SrAl2HfO6 in R32 by SevenNet-0 (machine-learned potential) => lowest optical phonon at the zone centre (negative if imaginary) -234.5 cm⁻¹
Al4P3As in Amm2, -1.2% biaxial strain in the (001) plane by DFT (LDA) => lowest optical phonon at the zone centre (negative if imaginary) 78.38 cm⁻¹
Sn2Ge5C in R3m by PET-OMat-S (machine-learned potential) => lowest optical phonon at the zone centre (negative if imaginary) 40.75 cm⁻¹
wurtzite CdTe in P63mc, (0001)-plane biaxial strain: +1.6%, cell clamped out of plane by WC => lowest optical phonon at the zone centre (negative if imaginary) 25.38 cm⁻¹
L10 NiFe in P4/mmm, -3% biaxial strain in the (001) plane by PET-OMat-S (machine-learned potential) => lowest optical phonon at the zone centre (negative if imaginary) 215.3 cm⁻¹
SnSi5 in P31m by GFN1-xTB (tight binding) => lowest optical phonon at the zone centre (negative if imaginary) 62.38 cm⁻¹
SnSi3 in Fmm2, under +5.4% shear between [100] and [001] by DFT (LDA) => lowest optical phonon at the zone centre (negative if imaginary) 98.07 cm⁻¹
Si in Ia-3, +3% biaxial strain in the (001) plane by PET-MAD-S 1.6 (machine-learned potential) => lowest optical phonon at the zone centre (negative if imaginary) 175.2 cm⁻¹